{"formula": "reaction Ru(CH2CHCH2)2(cod)* → Ru(CH2CHCH2)(CH2CHCH)(cod)* + H* on Ru(0001) precovered with 7.5 NH per nm²", "case": "1.59 nm² cell, cod: 1,5-cyclooctadiene", "xc": "harmonic transition-state theory on RPBE//rev-vdW-DF2", "remark": "the layer has a lower arrangement that the search missed; may be too fast, as any rise to the separated fragments isn't counted; the reactant is unbound in this method, so this means little", "log₁₀ of the forward rate constant kf (s⁻¹) at 200 °C": 2.2, "log₁₀ of the forward rate constant kf (s⁻¹) at 300 °C": 4.0, "log₁₀ of the forward rate constant kf (s⁻¹) at 400 °C": 5.3}
{"formula": "α-cristobalite SiO2(101) with 4.9 NH2 per nm²", "case": "reaction N-H* + SiH(NMe2)3 → N-SiH(NMe2)2* + HNMe2 (first ligand exchange), 1.63 nm² cell", "xc": "r2SCAN+rVV10", "remark": "the surface is metastable, as it has a lower form", "saddle-point distance R(H···N) of the bond formed in the reaction [Å]": 1.14, "saddle-point distance R(Si···N) of the bond formed in the reaction [Å]": 2.40, "saddle-point distance R(N···H) of the bond broken in the reaction [Å]": 1.51, "saddle-point distance R(Si···N) of the bond broken in the reaction [Å]": 1.87, "TS imaginary frequency (lower bound) [cm-1]": 432}